First-principles data

crystal; space group; case; theory; remark; result
SnHfBr6; #12; -; vdW-DF; -; bulk modulus B0 14 GPa
Y2MnCuSi4; #38; -; PBEsol; -; enthalpy of formation -0.62 eV per atom
MgCd4S4Te; #160; +2.4% uniaxial strain along [0001]; r2SCAN; -; calculated band-gap energy 0.29 eV
PtB; R-3m; -; RPA@r2SCAN; -; enthalpy of formation -0.14 eV per atom
K2MgCl2I2; #139; at 1.5 GPa; r2SCAN; -; volume 30.0 A^3/atom
Ge6SnSe8; #148; -; HSE06; -; calculated band-gap energy 0.87 eV
B5P3As2; C2; -; r2SCAN; -; "ρ 3.970 g cm⁻³; mean nearest-neighbour distance 1.981 Å; cell length a 10.35 Å; lattice parameter b 4.632 Å; unit-cell parameter c 7.319 Å; conventional unit-cell parameter β 135.0 degrees"
Y4Sb3Bi; Cmmm; -; PET-OMat-S (machine-learned potential); -; energy difference ΔE with respect to the I4/mmm ordered configuration -1.193 meV/atom
PdAuCu2In8; #139; -; HSE06; without LO-TO splitting; maximum zone-center phonon frequency (no LO-TO splitting) 168 cm-1
TaFe6Ga; #123; -1.5% uniaxial strain along [001]; PBEsol; -; "near-Fermi-level density of states (DOS, window half-width ≈ 0.2 eV) 0.820 states/eV per atom; spin polarization near the Fermi level -44.18 %; largest atomic spin magnetic moment 2.081 μ_B; total energy per atom referenced to zero strain 1.279 meV/atom; stress along the uniaxial loading direction (positive for tension) -1.824 GPa"
HP1-SiS2; P21/c; +3.6% shear strain between [010] and [100]; rev-vdW-DF2; -; "total energy per atom referenced to zero strain 1.082 meV/atom; shear stress τ 0.426 GPa"
GeSn11; #157; +1.5% shear strain between [0001] and [1-100]; r2SCAN; -; "near-Fermi-level density of states (DOS, window half-width ≈ 0.4 eV) 0.059 states/eV per atom; total energy per atom referenced to zero strain 0.510 meV/atom; shear stress τ 0.318 GPa"
Sr3Zn3SeTeS4; #5; -; PET-MAD-S 1.6 (machine-learned potential); -; volume 24.5 A^3/atom
Ba2PdHg3Ga4; P-4m2; -; PBEsol; -; volume 23.5 A^3/atom
C6H9N3S2; #4; -; rVV10; doubtful: the cell isn't fully relaxed; volume 11.6 A^3/atom
Y4SnGeSe2; #10; -; LDA; -; volume 24.2 A^3/atom